| Formula | Symmetry | Theory | K0 [GPa] |
|---|---|---|---|
| ordered Mg0.625Zn0.375O | P4/mmm | r2SCAN | 176 |
| (NH4)3NaSn4F12 | P1 | r2SCAN | 14 |
| Ti4Os5Ge | P4/m | r2SCAN | 268 |
| KCuO2 | Pnma | r²SCAN+U | 33 |
| LiGaNb2O4 | P6_3/mmc | r2SCAN | 152 |
| In6Al29P36H3 | P3m1 | r2SCAN | 82 |
| Ta5Ge3 | I4/mcm | r2SCAN | 215 |
| Ti12Co14Al33 | R3m | r2SCAN | 144 |